We ran r2SCAN on Sc3SiTe2 [C2/m] and found that its per-atom electron population of the occupied Te(5p) states is 4.7 and its DOS-weighted average of E − E_F over occupied Te 5p states is -4.01 eV.
When La3CuAl3Ge2 [P-62m] is calculated with r2SCAN, the intensity reflection coefficient at 450 nm is 56 %, the intensity reflection coefficient at 550 nm is 57 %, the intensity reflection coefficient at 633 nm is 57 % and the intensity reflection coefficient at 650 nm is 57 %.
When Gd₄MgIr [F4̄3m] is calculated with r2SCAN, the mean Bader charge on gadolinium atoms is 0.79 e, the mean Bader charge on magnesium atoms is -0.64 e and the mean Bader charge on iridium atoms is -2.51 e.
When Sr₂Cu₂Al [R3̄m] is calculated with r²SCAN+rVV10, the enthalpy of formation is -0.16 eV per atom.